## ZnSnSe2 [#74]
optB88-vdW results
ΔEf: -0.27 eV/atom